PBEsol+D3(BJ) gives Mg3ZnF8 (space group No. 71) (remark: doubtful: it includes the strain energy of another functional's geometry) an energy of mixing ΔE_mix (reference states: MgF2 and ZnF2, both in space group P42/mnm) of 1.598 meV/atom.